{"compound": "wurtzite AlN", "system": "Zr_Al–B_Al center, charge 0, spin 1/2, about C1 symmetry, nucleus: N with 4 Al at 1.90 to 1.92 Å, 3.5 Å from the atom with the most spin", "method": "DFT-HSE06", "isotropic part of the nitrogen-14 hyperfine tensor [MHz]": 6.70, "¹⁴N dipolar HFCC A_dip (A∥ = A_iso + 2A_dip) [MHz]": 0.48, "¹⁴N quadrupole coupling constant e²qQ/h [MHz]": 0.41, "electric field gradient asymmetry parameter": 0.62, "net spin within the atom's Voronoi cell [electrons]": 0.022, "PAW-sphere s spin population of the atom [electrons]": 0.002}
{"compound": "h-BN", "space_group": "P63/mmc", "system": "C on N's site next to O on N's site, at the measured lattice, charge +1, spin 1/2, about Cs symmetry, nucleus: N with 3 B at 1.43 to 1.46 Å, 2.53 Å from the atom with the most spin", "method": "PBEsol on HSE06 geometries", "isotropic part of the nitrogen-14 hyperfine tensor [MHz]": 0.25, "¹⁴N dipolar HFCC A_dip (A∥ = A_iso + 2A_dip) [MHz]": 1.53, "¹⁴N quadrupole coupling constant e²qQ/h [MHz]": -0.54, "net spin within the atom's Voronoi cell [electrons]": 0.030}
{"compound": "wurtzite GaN", "system": "In_Ga–Be_Ga center, charge 0, spin 1/2, about C1 symmetry, nucleus: N with 3 Ga at 1.94 Å, with the most spin", "method": "r2SCAN on HSE06 geometries", "remark": "in a test radical the isotropic part was over 25% off the all-electron value", "isotropic part of the nitrogen-14 hyperfine tensor [MHz]": 51.6, "¹⁴N dipolar HFCC A_dip (A∥ = A_iso + 2A_dip) [MHz]": 34.3}